First-principles data

| formula | symmetry | case | method | remark | result |
|---|---|---|---|---|---|
| Cd3Hg5Te8 | Cm | neutral H interstitial, 32-atom cell, from the pure elements | DFT-r2SCAN | - | energy of formation 1.40 eV |
| MgZr3N | Pm-3m | Hf substituting for Zr, 1 in 24 | vdW-DF2 | doubtful: it includes the strain energy of another functional's geometry | energy of substitution 0.15 eV |
| (0 0 1) SbP5 surface | P21/m | 10.8 Å film | DFT-r2SCAN | - | electron affinity χ 4.70 eV |
| TaRuGe | P-6m2 | - | GAM | without LO-TO splitting | highest-frequency Γ mode without LO–TO splitting 288 cm-1 |
| NaCdAs | Pnma | (001) surface, 12.0 Å film | DFT (LDA) | - | calculated VBM–CBM gap 0.00 eV |
| (0 0 1) Sr5Ca2 surface | C2/c | 10.6 Å film | v2-sregTM | - | vacuum work function 2.64 eV |
| Cu2InMnSe4 | I-42m | Co replacing Mn, 1 in 4 | r2SCAN+rVV10 | - | D(E) averaged from about 0.4 eV below to about 0.4 eV above E_F 0.416 states/eV per atom; near-E_F spin polarization 51.52 %; total magnetic moment per cell 14.04 μB; largest local spin magnetic moment μ_spin 4.232 μB |
| W2CoNi2Si4 | Imm2 | - | optB88-vdW | - | D(E) averaged from about 0.4 eV below to about 0.4 eV above E_F 0.515 states/eV per atom |
| HfZr5AlSb2 | Amm2 | - | PET-OMAD-S (machine-learned potential) | - | mean atomic volume 21.5 A^3/atom |
| ordered MgGe0.5Si0.5O3 | Cc | - | DFT-r2SCAN | - | enthalpy of formation -2.74 eV atom⁻¹ |
| Bi2S2Se | R-3m | - | DFT (LDA) | - | min. optical phonon freq. at Γ (imag. as negative) 45.81 cm-1 |
| Ta2NbW2Mo | I4mm | - | BLYP | doubtful: it includes the strain energy of another functional's geometry | ΔE_mix vs. P4/mmm Ta3W2Mo and P4/mmm Nb3W2Mo -0.076 meV/atom |
| Cu2HfSe3 | P21/m | neutral antisite Cu on the Hf sublattice, 24-atom cell | DFT (LDA) | doubtful | total magnetic moment per cell 0.001 μB; largest local spin magnetic moment μ_spin 0.000 μB |
| ordered In0.4Al0.6P | R3m | - | PET-OMAD-S (machine-learned potential) | - | enthalpy of formation -0.40 eV atom⁻¹ |
| ordered In0.5Al1.5BP3 | P1 | neutral Al vacancy defect (site 2 of 3), 24-atom cell | DFT-HSE06 | - | calculated highest occupied to lowest unoccupied eigenvalue gap 0.000 eV |
| Ti3Co4Cu | R-3m | Pt substituting for Co (next to 6 Co, 3 Cu and 5 Ti), 1 in 16 | DFT-r2SCAN | doubtful: the cells may be in different spin or electronic states, so their differences needn't come from the stated change | energy of substitution -2.80 eV |
| FeNi2 | P-62m | - | PBEsol+DMFT | - | max. long-lived d moment (PM state) 2.302 μB; max. instantaneous d moment 2.616 μB |
| (0 1 0) Cs2SiH2F4 surface | C2/m | 11.8 Å film | r2SCAN-L | - | calculated minimum direct energy gap 4.497 eV |
| (1 0 0) Ca2Ni2Zn surface | Immm | 4.1 Å film | DFT-r2SCAN | - | vacuum work function 3.15 eV |
| In2Ga3AlAs6 | P2 | neutral As vacancy defect (next to 2 Ga and 2 In), 24-atom cell, from the pure elements | mBEEF | doubtful: it includes the strain energy of another functional's geometry | energy of formation 2.92 eV |
| Au2In6Sn | P-3m1 | - | DFT-PBEsol | doubtful | D(E) averaged from about 0.4 eV below to about 0.4 eV above E_F 0.323 states/eV per atom |
| Ba3MoO6 | C2/m | Sr replacing Ba (6-fold site), 1 in 12 | r2SCAN+rVV10 | - | energy of substitution -0.77 eV |
| NbV4In | F-43m | neutral In vacancy, 24-atom cell, from the pure elements | DFT-r2SCAN | - | energy of formation 4.59 eV |
| Ba5SnGe2 | Fmmm | Rb replacing Ba (14-fold site), 1 in 20 | DFT-PBEsol | - | D(E) averaged from about 0.4 eV below to about 0.4 eV above E_F 0.657 states/eV per atom |
| bcc V | - | substitutional Sb, 1 in 32 | r2SCAN+SOC | - | energy of substitution -0.87 eV |
| Ca4Cu2S5O | C2/m | - | DFT-r2SCAN | - | mean atomic volume 19.4 A^3/atom |
| VAu15Cu16 | I4/mmm | - | DFT-r2SCAN | - | lattice parameter a 8.112 Å; lattice constant c 14.07 Å |
| Si10C9Br | Cm | close pair | mBEEF | doubtful: it includes the strain energy of another functional's geometry | pair association energy (negative favors association) -2.101 eV |
| Pd2AgSn4 | R-3m | Ga replacing Sn (10-fold site), 1 in 16 | DFT-HSE06 | - | D(E) averaged from about 0.4 eV below to about 0.4 eV above E_F 0.328 states/eV per atom |
| Ga5AlPAs5 | Cm | neutral As vacancy defect (site 3 of 5), 36-atom cell, from the pure elements | DFT-PBEsol | - | energy of formation 3.28 eV |
| TiAu4 | C2/m | Ru replacing Ti, 1 in 6 | PET-OMat-S (machine-learned potential) | - | energy of substitution 3.02 eV |
| LaY4Se5 | R-3m | neutral H in an interstitial position, 30-atom cell | DFT-HSE06 | - | D(E) averaged from about 0.4 eV below to about 0.4 eV above E_F 0.402 states/eV per atom |